| compound | symmetry | case | functional | remark | result |
|---|---|---|---|---|---|
| RhNb₂O₇ | P1 | - | r2SCAN+rVV10 | - | V/N 13.5 Å^3/atom |
| SrCoSc₂S₆ | Cm | - | DFT (r2SCAN) | - | enthalpy of formation -1.67 eV per atom |
| Cu₂PtZrO₅ | C2 | - | DFT (r2SCAN) | - | net magnetization 0.00 μB per atom |
| Cu₂HfRuS₅ | I-4 | - | r2SCAN+rVV10 | the magnetic order is undecided | net magnetization 0.02 μB per atom |
| SrZrO3 | Pnma | (010) surface | DFT (r2SCAN) | - | E_surf 1.25 J/m² |
| ScNi₂Si₂ | I4/mmm | temperature: 300 | Boltzmann equation in r2SCAN | without scattering by electrons; metallic, and in good metals electrons carry most of the heat; the lattice part leaves out scattering by electrons, so may be too high | lattice thermal conductivity (κxx + κyy + κzz)/3 at 300 K (r2SCAN, BTE) 14.46 W/m-K; lowest principal lattice thermal conductivity at 300 K from the phonon Boltzmann equation with r2SCAN force constants 14.03 W/m-K; ratio of maximum to minimum directional lattice thermal conductivity at 300 K from the Boltzmann transport equation with the r2SCAN functional 1.09 |
| Mn₂NiCu | I4/mmm | - | DFT (r2SCAN) | - | theoretical density 7.86 g/cm³; decomposition energy (negative if stable) 50 meV/atom; atomisation energy per atom 3.89 eV per atom; N(EF) 0.38 per eV per atom |
| FeCoAu₂ | P4mm | - | DFT (r2SCAN) | - | enthalpy of formation -0.10 eV per atom |